We ran r2SCAN+rVV10 on a gain peak (mostly the symmetric C-H stretch of CH3 bonded to Ge) in the infrared difference spectrum (after less before, reacting groups only, field normal to the surface, 20 cm-1 line width) of the step SiH3CH3(g) → SiH3* + CH3* (at neighbouring atoms of two dimers in one row (bare Ge and bare Ge)) on otherwise H-covered Si(001)-2×1 (2.4 nm² cell) (remark: the product may have lower forms) and found that its harmonic wavenumber is 3030 cm-1.
When the band of the O-H stretch of weakly hydrogen-bonded OH bonded to Si (one mode per cell) at the reacting site after the step O-H* + GaMe3 → O-GaMe2* + CH4 on α-cristobalite SiO2(101) with 4.9 single silanols per nm² (1.6 nm² cell) is calculated with r2SCAN+rVV10 (remark: such values missed their lab check in r2SCAN+rVV10; the product may have lower forms), the harmonic wavenumber is 3636 cm-1 and the harmonic wavenumber with D in place of H is 2649 cm-1.